1. tetragonal In2Ni6N [P4/mmm], neutral N_i, vs. pure elements, 36 atoms/cell: PBEsol formation energy 2.46 eV
2. MgInAlO4 [Cm], neutral Al vacancy (4-fold site), 28-atom cell, from the pure elements: PBEsol formation energy 10.82 eV
3. tetragonal W2TaTi [P4mm], neutral W_Ti, vs. pure elements, 32 atoms/cell: PET-OMat-S (machine-learned potential) formation energy -0.46 eV
4. monoclinic Zn4Mg3O7 [C2/m], neutral Mg_Zn (site 1 of 2), vs. pure elements, 42 atoms/cell: MACE-MPA-0 (machine-learned potential) formation energy -2.85 eV
5. trigonal CuNi3Co2 [P-3m1], neutral V_Ni, vs. pure elements, 36 atoms/cell: r²SCAN+rVV10 (remark: doubtful: it includes the strain energy of another functional's geometry) formation energy 1.72 eV
6. rhombohedral InZn3ScO6 [R3m], neutral V_O (site 4 of 6), vs. pure elements, 33 atoms/cell: LDA (remark: doubtful: it includes the strain energy of another functional's geometry) formation energy 6.52 eV
7. In2Ga3AlSb6 [Pm], neutral Sb interstitial, 24-atom cell, from the pure elements: r²SCAN+SOC (remark: doubtful: it includes the strain energy of another functional's geometry) formation energy 3.34 eV
8. triclinic Sn2GeTe4 [P-1], neutral V_Ge, vs. pure elements, 35 atoms/cell: HSE06 (remark: doubtful: it includes the strain energy of another functional's geometry) formation energy 0.27 eV
9. triclinic Nb2Ta4HfC7 [P-1], neutral H_i, vs. pure elements, 28 atoms/cell: HSE06 (remark: doubtful: it includes the strain energy of another functional's geometry) formation energy 1.72 eV
10. monoclinic SnGe4O9 [C2], neutral Ge_i, vs. pure elements, 28 atoms/cell: LDA (remark: doubtful: it includes the strain energy of another functional's geometry) formation energy 1.14 eV
11. trigonal Al2WTa5C4 [P-3m1], neutral W_Ta (site 3 of 3), vs. pure elements, 48 atoms/cell: vdW-DF-cx (remark: doubtful: it includes the strain energy of another functional's geometry) formation energy 1.83 eV
12. tetragonal Al3MoSc4 [I4/mmm], neutral Sc_Al (8-fold site), vs. pure elements, 32 atoms/cell: HSE06 (remark: doubtful: it includes the strain energy of another functional's geometry) formation energy 1.91 eV
13. trigonal Al3AuY3Si2 [P31m], neutral V_Au, vs. pure elements, 54 atoms/cell: r2SCAN formation energy 1.25 eV
14. hexagonal Ti2CSi [P6_3/mmc], neutral C_i, vs. pure elements, 32 atoms/cell: AM05 (remark: doubtful: it includes the strain energy of another functional's geometry) formation energy 0.81 eV
15. TaWMo2N4 [C2], neutral Ta-on-Mo antisite (site 2 of 2), 24-atom cell, from the pure elements: optB88-vdW (remark: doubtful: it includes the strain energy of another functional's geometry) formation energy -1.69 eV
16. monoclinic AlNi6Te2 [Cm], neutral Te_i, vs. pure elements, 36 atoms/cell: MACE-MPA-0 (machine-learned potential) formation energy 2.14 eV
17. cubic MnCu3LiSe4 [P-43m], neutral V_Li, vs. pure elements, 36 atoms/cell: PBEsol formation energy 1.50 eV
18. ScTi2InC [P4/mmm], neutral C vacancy, 30-atom cell, from the pure elements: HSE06 (remark: doubtful: it includes the strain energy of another functional's geometry) formation energy 3.17 eV
19. TaNb3C2 [Pmn21], neutral Nb-on-Ta antisite, 24-atom cell, from the pure elements: LDA (remark: doubtful: it includes the strain energy of another functional's geometry) formation energy 0.16 eV
20. HfZr5NbN7 [R3m], neutral N vacancy (site 3 of 7), 42-atom cell, from the pure elements: PBEsol formation energy 2.48 eV
21. cubic TcTl2Cl6 [Fm-3m], neutral Tc_Tl, vs. pure elements, 36 atoms/cell: MACE-MPA-0 (machine-learned potential) (remark: doubtful: the cell's symmetry or starting geometry may have kept it from a lower structure) formation energy 5.60 eV
22. triclinic Ga2In6P3As5 [P1], neutral V_P (next to 2 Ga and 2 In), vs. pure elements, 32 atoms/cell: PET-OMat-S (machine-learned potential) formation energy 2.31 eV
23. hexagonal GaHf3C2 [P6_3/mmc], neutral N_i, vs. pure elements, 36 atoms/cell: r2SCAN formation energy -0.57 eV
24. VFe2Pt9 [P4/mmm], neutral V vacancy, 48-atom cell, from the pure elements: r²SCAN+rVV10 (remark: doubtful: it includes the strain energy of another functional's geometry) formation energy 2.60 eV
25. orthorhombic Pd13Pt3 [Amm2], neutral He_i, 32-atom host supercell, Pd-rich regime: PBEsol formation energy 3.86 eV
26. tetragonal Zn5MgO6 [P-4m2], neutral V_Mg, vs. pure elements, 48 atoms/cell: HSE06 (remark: doubtful: it includes the strain energy of another functional's geometry) formation energy 8.80 eV
27. trigonal PdK2F6 [P-3m1], neutral Pd_i, vs. pure elements, 27 atoms/cell: PBEsol formation energy 2.18 eV
28. orthorhombic Hg3CdS2Te2 [Amm2], neutral V_S, vs. pure elements, 32 atoms/cell: LDA (remark: doubtful: it includes the strain energy of another functional's geometry) formation energy 1.79 eV
29. MgIn2GeO6 [R3], neutral O vacancy (site 1 of 2), 40-atom cell, from the pure elements: LDA (remark: doubtful: it includes the strain energy of another functional's geometry) formation energy 4.94 eV
30. monoclinic ZrCs2Cl4Br2 [C2/m], neutral V_Cs, vs. pure elements, 36 atoms/cell: PBEsol formation energy 5.25 eV
31. MnS2O6F2 [P-3], neutral S vacancy, 33-atom cell, from the pure elements: HSE06 (remark: doubtful: it includes the strain energy of another functional's geometry) formation energy 12.64 eV
32. orthorhombic Hf5Sb3 [Fmmm], neutral V_Hf (11-fold site), 32-atom host supercell, Hf-rich regime: HSE06 (remark: doubtful: it includes the strain energy of another functional's geometry) formation energy 2.33 eV